{"formula": "GdPdSn", "sg": "Pnma", "xc": "r2SCAN", "nearest neighbours (Pd–Sn) [Å]": 2.70, "nearest neighbours (Gd–Pd) [Å]": 3.11}